## Q³ α-cristobalite SiO₂(101) surface (4.9 SiOH nm⁻²), band of the rock of CH2 bonded to C and Mo (mixed with the rock of CH3 bonded to C; one mode per cell) at the reacting site after the step O-MoCl4* + BEt3 → O-MoEtCl3* + BEt2Cl (earlier: MoCl5 binds at O-H and loses Cl as HCl), 1.6 nm² cell
DFT-PBEsol results
remark: such values missed their lab check in r2SCAN+rVV10; the product may have lower forms
harmonic wavenumber: 737 cm-1

## H/Si(110), band of the bend of GeH bonded to three Si (4 modes per cell) at the reacting site before the step H* + H* → H2(g) (at two top atoms that face each other across a trough (Ge-H and Ge-H)), 1.3 nm² cell
r²SCAN+rVV10 results
harmonic wavenumber (intensity-weighted mean): 578 cm-1
harmonic wavenumber with D in place of H: 413 cm-1

## amorphous HfO2 with 6.7 OH per nm², band of the bend of OH bonded to two Hf (the 4th highest in wavenumber of 5 such; one mode per cell) at the reacting site after the step O-H* + O-HfCl3* → (O)2HfCl2* + HCl (earlier: HfCl4 binds at O-H and loses Cl as HCl), 1.2 nm² cell
rev-vdW-DF2 results
remark: such values missed their lab check in r2SCAN+rVV10; one small patch, and a learned potential made the glass; the product may have lower forms
harmonic wavenumber: 740 cm-1

## wurtzite ZnO [P63mc], N on O's site next to Na on Zn's site, charge -1, C3v symmetry, local vibrational mode: the 2nd highest of 2, in a phonon gap
PBEsol at r²SCAN's lattice results
remark: its lab check passed, but had no case like this
harmonic wavenumber: 352 cm-1

## Ru(0001) with a (2×2) O adlayer at quarter-monolayer coverage in hcp hollows, band of the symmetric W-F stretch of F bonded to Ru and W (one mode per cell) at the reacting site after the step WF6 → WF5* + F*, 1.0 nm² cell
rev-vdW-DF2 results
remark: such values missed their lab check in r2SCAN+rVV10; the product may have lower forms
harmonic wavenumber: 506 cm-1

## wurtzite aluminium nitride [No. 186], B on the Al site adjacent to interstitial N (B_Al–Nᵢ), charge +2, Cs symmetry, local vibrational mode: the 3rd highest of 5
HSE06 at r²SCAN's lattice results
harmonic wavenumber: 996 cm-1

## diamond(111) with each topmost C atom bonded to one H atom, loss peak (mostly the C-H stretch of CH bonded to three C) in the infrared difference spectrum (after less before, reacting groups only, field normal to the surface, 20 cm-1 line width) of the step C-H* + Hf(NMe2)4 → C-Hf(NMe2)3* + HNMe2, 0.9 nm² cell
r²SCAN+rVV10 results
remark: the product may have lower forms
harmonic wavenumber: 2929 cm-1

## amorphous InGaZnO₄ surface carrying 6.9 × 10¹⁴ OH/cm², band of the O-H stretch of weakly hydrogen-bonded OH bonded to Ga (one mode per cell) at the reacting site before the step O-H* + O-AlMe2* → (O)2AlMe* + CH4 (earlier: AlMe3 monomer binds at O-H and loses Me as CH4), 1.2 nm² cell
rev-vdW-DF2 results
remark: such values missed their lab check in r2SCAN+rVV10; one small patch, and a learned potential made the glass
harmonic wavenumber: 3633 cm-1

## Si₀.₅Ge₀.₅(100) with OH on the Si atom and H on the Ge atom of every dimer, alternating sides along the row, band of the Si-O stretch of OH bonded to Si (mixed with the motion of the slab's own bonds; bend of OH bonded to Si; 2 modes per cell) at the reacting site after the step O-H* + HfCl4 → O-HfCl3* + HCl, 1.2 nm² cell
DFT-PBEsol results
remark: one random arrangement of the alloy; the product may have lower forms
harmonic wavenumber (intensity-weighted mean): 872 cm-1

## bare (111)-oriented Ir, band of the rock of CH3 bonded to Ir (2 modes per cell) at the reacting site after the step SiMe3* → SiMe2* + Me* (earlier: SiMe3(NMe2) dissociates at its bond to NMe2), 1.0 nm² cell
r²SCAN+rVV10 results
remark: such values missed their lab check in r2SCAN+rVV10; the product may have lower forms
harmonic wavenumber (intensity-weighted mean): 765 cm-1
harmonic wavenumber with D in place of H: 564 cm-1

## wurtzite GaN [P63mc], Be on Ga's site next to interstitial F, charge 0, C1 symmetry, local vibrational mode: the 2nd highest of 5
HSE06 at r²SCAN's lattice results
remark: may lie within the host's longitudinal optical band
harmonic wavenumber: 770 cm-1

## β-Si₃N₄(0001) surface terminated with 6.0 NH₂ and 6.0 NH per nm², band of the N-H stretch of hydrogen-bonded NH2 bonded to Hf and Si (one mode per cell) at the reacting site before the step N-HfCl(NH2)2* + NH3 → N-Hf(NH2)3* + HCl (earlier: HfCl4 binds at N-H and loses Cl as HCl, then NH3 replaces the grafted group's Cl with NH2, releasing HCl (twice)), 1.5 nm² cell
rev-vdW-DF2 results
remark: such values missed their lab check in r2SCAN+rVV10
harmonic wavenumber: 3049 cm-1